P6₃/mmc MoTe₂(0001) grown on P-3m1 BaMg₂As₂(0001) / r2SCAN+rVV10 / interfacial work of separation: 0.395 J m⁻² / shortest distance across the interface: 3.17 angstrom / interface dipole Δ: 0.0520 eV
AlAs0.25Sb0.75/Zn0.625Cd0.375Te on GaSb(110) / HSE06 + spin-orbit coupling (remark: this method failed a lab check: barrier for electrons) / conduction band offset (Zn₀.₆₂₅Cd₀.₃₇₅Te relative to AlAs₀.₂₅Sb₀.₇₅): -0.0352 eV
film of Fm-3m YN(100) on P2₁/c HfO₂(10-1) / r2SCAN+rVV10 with HSE06 band edges / valence band offset (YN relative to HfO₂): 2.49 eV / conduction band offset (YN relative to HfO₂): -2.11 eV
P63/mmc Hf(0001) on P63mc GaN(0001)B, fit 3 / r2SCAN+rVV10 (remark: this method failed a lab check: work of separation) / interfacial work of separation: 5.07 J m⁻²
Si₀.₈₇₅Sn₀.₁₂₅–Si₀.₉₀₆₂₅Ge₀.₀₉₃₇₅ heterointerface grown on Si(001) / HSE06 + spin-orbit coupling / conduction band offset (Si₀.₉₀₆₂₅Ge₀.₀₉₃₇₅ relative to Si₀.₈₇₅Sn₀.₁₂₅): 0.0577 eV / valence band offset (Si₀.₈₇₅Sn₀.₁₂₅ relative to Si₀.₉₀₆₂₅Ge₀.₀₉₃₇₅): 0.389 eV / calculated band gap E_g of Si₀.₈₇₅Sn₀.₁₂₅: 0.600 eV / calculated band gap E_g of Si₀.₉₀₆₂₅Ge₀.₀₉₃₇₅: 1.05 eV
F-43m SiGe(110) covered by I4/mmm In(001) / r2SCAN+rVV10 with HSE06 band edges (remark: this method failed a lab check: a barrier's change between two metals on one substrate) / n-type Schottky barrier: 0.831 eV / p-type Schottky barrier: 0.177 eV
IrNi on an amorphous Al₂O₃ substrate / r2SCAN (remark: a learned potential made the glass) / vacuum WF of the gate electrode with the dielectric removed: 4.72 eV / unrelaxed W_ad: 1.60 J m⁻²
Cmcm ZrSi2(010) on 4H SiC(11-20) / r2SCAN+rVV10 with HSE06 band edges (remark: this method failed a lab check: a barrier's change between two metals on one substrate) / n-type Schottky barrier: 1.14 eV / p-type Schottky barrier: 2.00 eV